atomic hydrogen on the aluminum/nickel-terminated NiAl(110) surface precovered with chlorine at 7.5 atoms/nm², simulation cell of 0.94 nm² in the surface plane by rev-vdW-DF2 (remark: this method missed its lab check on clean surfaces) => formation energy (against H2(g)) -0.33 eV, change in adsorption energy from the clean surface (positive if weaker) -0.02 eV
gaseous PbH, name: lead monohydride by ωB97M-V//ωB97X-D3(BJ) (remark: not checked against measurements) => vertical ionization energy 7.24 eV, adiabatic ionization energy 7.24 eV, vertical electron affinity 0.76 eV, adiabatic electron affinity 0.78 eV, anion vertical detachment energy 0.78 eV
O-site vacancy in amorphous quaternary In–Ga–Zn–O, In:Ga:Zn = 4:1:1, averaged across sites, E_F at the CBM, relative to half the O2 energy by HSE06 (relaxed in HSE06) (remark: a learned potential made the glass; not checked against measurements; some of its traps are shallow in r2SCAN, and may ionise in a larger cell) => formation energy (charge 0) 3.43 eV
tantalum mononitride (TaN) (P-6m2, No. 187), hydrogen trapped by the tantalum vacancy, H coordination: 2 Ta + 4 N by r²SCAN (remark: not checked against measurements) => binding energy of interstitial H to the vacancy (positive if they attract, without zero-point energy) 1.29 eV, binding energy of interstitial H to the vacancy (positive if they attract, with zero-point energy) 1.33 eV
one Cr adatom on free-standing monolayer 1H-MoS2 with a 21.8° pentagon-heptagon tilt boundary containing S-S bonds, TS for passing through the sheet by r²SCAN+rVV10 => deformation energy of the sheet 1.76 eV
single Ir adatom on Ir(111) with C preadsorbed at 3.9 × 10¹⁴ atoms/cm², simulation cell of 1.03 nm² in the surface plane by rev-vdW-DF2 (remark: this method missed its lab check on clean surfaces; the search may have missed a lower arrangement of the layer) => formation energy (against Ir(s)) 1.71 eV, change in adsorption energy from the clean surface (positive if weaker) -0.12 eV
Ruddlesden-Popper phase Sr3Ti2O7, (001) thin film, +1% in-plane biaxial strain, I4/mmm, ideal Ruddlesden-Popper setting with a ≤ b by r²SCAN+rVV10 (remark: not checked against measurements; functionals disagree on whether it's polar) => ionic polarization from formal charges 0.0 μC/cm²
bcc niobium metal, F at an interstitial site, in the lowest-energy configuration along its migration path by r²SCAN (remark: the same calculation in PBEsol missed its lab check) => lowest principal value of the elastic dipole (positive if it expands the crystal) 9.9 eV, middle principal value of the elastic dipole (positive if it expands the crystal) 9.9 eV, highest principal value of the elastic dipole (positive if it expands the crystal) 15.8 eV
copper dialuminide (CuAl2) (I4/mcm, No. 140), Zn diffusion via vacancies, replacing aluminum, with an aluminum-site vacancy as its partner by PBEsol on r²SCAN geometries (remark: not checked against measurements; activation energies built on it missed their lab check) => migration barrier (within the (110) plane) 0.67 eV, upper bound on the migration barrier (in all three dimensions) 0.90 eV, top of the highest hop in which the guest moves (above the lowest guest-vacancy pair) 0.49 eV
gaseous WF3⁻, triplet, anion of: tungsten trifluoride by B2GP-PLYP-D3(BJ)//ωB97X-D3(BJ) (remark: the singlet is spin-contaminated, so the true gap is probably about twice this) => electronic energy of the singlet relative to the triplet 0.39 eV
O3(a) → O2(a) + O(a) on the Rh(111) surface with a preadsorbed oxygen density of 9.9 atoms/nm², simulation cell of 1.01 nm² in the surface plane by rev-vdW-DF2 (remark: not checked against measurements; the layer rearranges into a higher form than its reference, and a lower one may exist; it may split as it lands; the search may have missed a lower arrangement of the layer) => reaction energy (each species adsorbed separately) -1.34 eV
adsorbed WF6 on a bare monoclinic HfO2 (-111) surface, coverage 0.76 per nm², reacted: split into WF5 (on Hf and O) and F (on Hf), 1 W-F bond opened by rev-vdW-DF2//r²SCAN+rVV10 (remark: not checked against measurements; other products may be lower) => reactive adsorption energy from the gas (negative if exothermic) -2.38 eV
GaN(0001), with three Cl for every four top Ga atoms, band of the Ga-Cl stretch of Cl bonded to Ga (mixed with the motion of the slab's own bonds; 3 modes per cell), lateral cell size 1.0 nm² by rev-vdW-DF2 (remark: the slab has an unscreened polarization field; less sure, as it couples to atoms that were held) => harmonic wavenumber (intensity-weighted mean) 389 cm-1
amorphous InGaZnO4, O atom (bonded to 2 In, 1 Ga and 1 Zn; 2.92 Å from the defect) at an O vacancy holding one H (charge -1; as H on metal; the missing O was bonded to 1 In, 1 Ga and 1 Zn; nearest metals Zn at 2.0 Å, In at 2.1 Å, Ga at 2.2 Å, Ga at 2.6 Å and Ga at 2.9 Å) by r²SCAN (remark: not checked against measurements; a learned potential made the glass; it may ionize in a larger cell; metals trap two of the electrons, and in HSE06 such forms are almost never as stable as charge +1; without the cell's charged background, about 0.2 eV higher per unit of positive charge; with the core hole its sign may differ) => initial-state O 1s binding-energy shift (relative to its element's mean in the defect-free film) 0.38 eV, initial-state O 1s binding-energy shift (relative to the same atom without the defect) 0.03 eV
polar orthorhombic (Pca21) ZrO2 with Nb on 12.5% of the cation sites and N on 6.25% of the anion sites, stress-free, one quasi-random Zr28Nb4O60N4 cell, single domain, axis 1 the long one and 3 along the polarization as counted from fluorite by HSE06 (remark: not checked against measurements) => elastic constant C44 88 GPa, elastic constant C55 81 GPa, elastic constant C66 118 GPa
titanium aluminide (TiAl) (P4/mmm, No. 123), free-standing [001] nanowire (d = 0.78 nm), indices of the four-atom cell, 12 atoms per repeat, as Al6Ti6, 300 K, current along the wire by r²SCAN (remark: not checked against measurements; magnetic here, unlike the bulk, perhaps spuriously) => ballistic conductance (Fermi level shifted by -0.2 eV) 3.85 G₀, ballistic conductance (Fermi level shifted by -0.1 eV) 2.02 G₀, ballistic conductance (Fermi level shifted by +0.1 eV) 3.05 G₀, ballistic conductance (Fermi level shifted by +0.2 eV) 4.52 G₀
Σ33 (225)[1-10] symmetric tilt grain boundary in fcc Cu by r²SCAN + Landauer transport (remark: this method missed its lab check; may include another fault beside the boundary; a lower structure may exist; may depend on the cell's size; the boundary changed form in its last relaxation) => specific resistance 0.102 fΩ m², mean electron reflection probability 10.4 %, Landauer conductance per area 1.015 ×10¹⁵ S/m²
zinc-blende GaSb (F-43m), Mg on Ga's site by HSE06 + a hydrogenic model with r²SCAN's band mass (remark: an unsure finite-size correction; spin-orbit coupling matters here, and is left out; not checked against measurements) => transition level above valence band (0/-1) 0.02 eV, transition level below conduction band (0/-1) 0.86 eV
(La, Nb)-codoped t-HfO2 (P42/nmc) with dopants on 12.5% and 12.5% of cation sites, respectively, fully relaxed Hf24La4Nb4O64 supercell, one special quasi-random structure by r²SCAN+rVV10 (remark: the tetragonal cell is distorted, and is tetragonal only on average) => density 9.393 g/cm³, effective polar phonon frequency 210 cm-1
hydrogen-passivated germanium (110) surface, reaction GeH2(g) + H* → GeH3* (insertion in a surface bond) at a surface Ge atom, 1.36 nm² slab cell by r²SCAN+rVV10 => length of the new Ge-Ge bond in the product 2.43 Å, length of the new Ge-H bond in the product 1.52 Å
LN (LiNbO3) (R3c, No. 161), LiNbO3 structure, under uniaxial compressive stress along [10-10] by r²SCAN => strain energy (at 12% compressive strain) 107.3 meV/atom, strain energy (at 14% compressive strain) 150.1 meV/atom, strain energy (at 16% compressive strain) 201.5 meV/atom
gas-phase reaction Al(CH3)3 + Si(OH)3(Si(OH)3) → Al(Si(OH)3)(CH3)2 + Si(OH)3(CH3), second reactant: a molecular model of an oxygen vacancy, which is an Si-Si bond; surface modeled: silica by ωB97X-D3(BJ) (remark: the pair has a much lower bound form, so the molecule may stay on the site instead) => reaction entropy at 298 K and 1 bar 38.5 J/(mol K), zero-point contribution to the reaction enthalpy 0.9 kJ/mol
bare CoSi2(111), ending in a Si-Co-Si trilayer, surface Si atom (bonded to 3 Co, and to Cl and Mo of the adsorbate; 0.3 Å above the adsorbate-free surface's top heavy atom) beside reacted MoCl5 (split into Cl3Mo (on Co and Si), Cl (on Co and Si) and Cl (on Si)), coverage 0.91 per nm² by RPBE ΔSCF on r²SCAN+rVV10 geometries (remark: its lab check passed, but had no case like this; other products may be lower) => core-level Si 2p3/2 binding energy (from the Fermi level, calibrated to one measured line) 99.57 eV, core-level Si 2p3/2 binding-energy shift (relative to the substrate's own line) 0.08 eV
gaseous CFBr2I, name: dibromofluoroiodomethane by r²SCAN-D4//ωB97X-D3(BJ) (remark: this method's mean absolute error is over its lab check's limit) => vertical ionization energy 9.41 eV